Simulation summary

Task: estimate the rev-vdW-DF2 result for H2O2* → OOH* + H* on Ir(111) with 2.5 Me-amd per nm² (1.61 nm² cell, Me-amd: N,N'-dimethylacetamidinate).
Answer: transition-state O–H bond length for the bond being broken 1.37 Å, magnitude of the TS imaginary frequency with the slab atoms held fixed 999 cm⁻¹, net adsorbate charge at the transition state from Bader analysis -0.33 e and E_ZPE(TS) − E_ZPE(IS) -0.17 eV

Q: What does rev-vdW-DF2 give for H elimination from adsorbed CH3OH to adsorbed CH3O on Si-terminated ZrSi2(021) (lattice axes c < a < b)?
A: The transition-state O–H bond length for the bond being broken is 1.28 Å, the magnitude of the TS imaginary frequency with the slab atoms held fixed is 1274 cm⁻¹, the net adsorbate charge at the transition state from Bader analysis is -0.43 e and the E_ZPE(TS) − E_ZPE(IS) is -0.19 eV.